First-principles data

TiSi2(131) surface step SiBrCl3(ad) → SiCl3(ad) + Br(ad) (Strukturbericht C54, Si/Ti-terminated, cell edges a < b < c)
functional: harmonic transition-state theory on r2SCAN+rVV10//rev-vdW-DF2
remark: the same calculation in rev-vdW-DF2 missed its lab check on barriers; no saddle was found on the path
log10 of the forward rate constant in s⁻¹ (200 °C): 12.9
log10 of the forward rate constant in s⁻¹ (300 °C): 13.0
log10 of the forward rate constant in s⁻¹ (400 °C): 13.1
log10 of the backward rate constant in s⁻¹ (300 °C, per site at unit coverages): -8.7
log10 of the reaction probability per collision from the gas (300 °C): 0.0

alpha-MoSi2, boron substituting for silicon (B(Si))
functional: DFT (r2SCAN)
remark: not checked against measurements
relaxation volume: -5.7 Å³
slope of the formation energy with tensile biaxial strain in the (001) plane: 172 meV/%
slope of the formation energy with tensile strain under uniaxial stress along [100]: 65 meV/%

Si(100)-(2×1), with one Cl on each dimer atom, one impact of a neutral 15 eV Ar atom, incident along the normal, aimed at a point 0.1 Å from the highest atom, which is Cl, on a line that passes 0.10 Å from Cl 1.9 Å above the top and 0.67 Å from Si at the top, slab at 0 K, depths below the host's highest atom, negative above it
functional: r2SCAN molecular dynamics
remark: one trajectory, not a mean
distance from the projectile to its nearest atom (at 103.6 fs): 3.91 Å
distance from the projectile to its nearest atom (at 145.6 fs): 4.02 Å

α-quartz SiO2 [P3221], carbon interstitial defect (C(i))
functional: r2SCAN with HSE06 band edges
remark: a lower state may be missing; such peaks were too low in GaN
emission peak if radiative (electron capture at charge +2): 2.75 eV

diamond (C), substitutional barium impurity (Ba(C)), neutral, defect concentration 1 × 10²⁰ cm⁻³
functional: HSE06 (partly with r2SCAN force constants) + T-matrix and Boltzmann transport
remark: the same calculation in r2SCAN missed its lab check; from a small supercell, whose images affect the defect strongly
lattice thermal conductivity at 200 K: 565 W/(m K)
lattice thermal conductivity at 400 K: 370 W/(m K)
lattice thermal conductivity at 600 K: 343 W/(m K)

bare Ru(0001) surface, inhibitor layer of trichloro(propyl)silane (bound by Si(nPr)Cl3 → SiC3H7Cl* + 2 Cl*), slab cell with a surface area of 1.57 nm²
functional: r2SCAN+rVV10
remark: this method missed its lab check on layers' densities and losses; the first product reacted further
saturation coverage (until sites run out or further molecules gain over 1.0 eV less than the first): 1.3 molecules per nm²

CH* + O* → OH* + C* on the Mo(111) surface
functional: r2SCAN+rVV10//rev-vdW-DF2
remark: not checked against measurements
reaction energy (each species adsorbed separately): 0.60 eV

free-standing (010) slab of monoclinic (P21/c) HfO2 with 6 cation layers, 1 HCl adsorbed on each surface per 26 Å² cell
functional: r2SCAN+rVV10
remark: not checked against measurements
mean bond length of Cl bound to 2 cations (at the surface): 2.58 Å
mean Bader charge of Cl bound to 2 cations (at the surface): -0.66 e
mean bond length of O bound to 2 cations (at the surface): 2.01 Å
mean Bader charge of O bound to 2 cations (at the surface): -1.24 e
mean bond length of O bound to 3 cations (at the surface): 2.12 Å
mean Bader charge of O bound to 3 cations (at the surface): -1.31 e

gas-phase reaction e + Zn(SiCl3)Cl → SiCl3⁺ + ZnCl + 2e
functional: r2SCAN-D4//ωB97X-D3(BJ)
remark: not checked against measurements
thermochemical threshold energy at 0 K: 10.86 eV

amorphous In-Ga-Zn oxide (In:Ga:Zn = 1:3:6), Zn atom (bonded to 5 O; 2.65 Å from the defect) at an O vacancy holding one H (charge +1; as H on metal; the missing O was bonded to 1 Ga and 2 Zn; nearest metals Ga at 1.8 Å, Zn at 1.9 Å, Zn at 2.3 Å, Zn at 2.6 Å and Ga at 3.3 Å)
functional: DFT (r2SCAN)
remark: such values missed their lab check; a learned potential made the glass
quadrupole coupling C_Q of ⁶⁷Zn: 23.7 MHz
field-gradient asymmetry η: 0.57

indium gallium oxide (amorphous, 1 In per 2 Ga), O atom (bonded to 1 In and 2 Ga; 3.37 Å from the defect) at an O vacancy (charge 0; the missing O was bonded to 2 In and 1 Ga; nearest metals Ga at 1.6 Å, In at 1.9 Å, In at 2.4 Å, Ga at 3.0 Å and Ga at 3.4 Å)
functional: LAK on r2SCAN geometries
remark: such values missed their lab check; a learned potential made the glass
quadrupole coupling C_Q of ¹⁷O: 5.16 MHz

Cl in place of O in the a-Al2O3 stack between W(110) electrodes, with an added 6.2 O/nm², 1.8 Å from the outermost electrode layer at interface 1, site with 1 Al + 3 W nearest neighbours, areal density 8.8×10¹³ cm⁻²
functional: DFT (r2SCAN)
remark: one site in one model; the defect moves or rebonds away from this site; unstable Bader basins
number of Bader electrons that the electrode gains from the defect: 0.66
Bader charge of the Cl atom: -0.72 e